DFT results

harmonic phonons (r²SCAN+U, with PBEsol+U's Born charges) gives CoRbO$_{2}$ (space group No. 122) a lowest ω$_{opt}$(Γ) (r2SCAN+U, < 0 if imaginary) of 84 cm^-1, a max. phonon frequency at q = 0 (r2SCAN+U, without NAC) of 729 cm^-1, a minimum phonon frequency over cell-doubling q-points calculated with r2SCAN+U (negative values indicate imaginary modes) of 36 cm^-1, a phonon ω$_{max}$ (r2SCAN+U) of 738 cm^-1, a centroid of the r2SCAN+U phonon DOS of 258 cm^-1 and an ω$_{upper}$/ω$_{lower}$ of the lowest-lying phonon gap (r2SCAN+U, 1 if none) of 1.09.